Compound; Space group; Functional; Bulk modulus [GPa]
rhombohedral Li₂OsCl₆; R-3; rVV10; 22